{"compound": "V_Si close to the interface between nitrided SiO2 and the polar faces of 4H-SiC", "system": "6.4 Å into the 4H-SiC from interface 2, the C face, (000-1), of 4H-SiC against nitrided SiO2, at a site bonded to 4 C", "method": "HSE06 hybrid DFT", "remark": "one site in one model; shallow levels aren't counted; the defect moves or rebonds away from this site", "favoured charge state with the Fermi energy at the 4H-SiC VBM [e]": 2, "stable defect charge in the n-type limit (E_F = E_CBM) of 4H-SiC [e]": -3}
{"compound": "missing O atom with N added near the Al2O3/4H-SiC(0001) interface", "system": "0.8 Å into the amorphous Al2O3 from interface 1, the Si face, (0001), of 4H-SiC against Al2O3", "method": "HSE06 hybrid DFT", "remark": "one site in one model; shallow levels aren't counted; includes a wider rearrangement of the stack", "favoured charge state with the Fermi energy at the 4H-SiC VBM [e]": 0.00, "stable defect charge in the n-type limit (E_F = E_CBM) of 4H-SiC [e]": -1}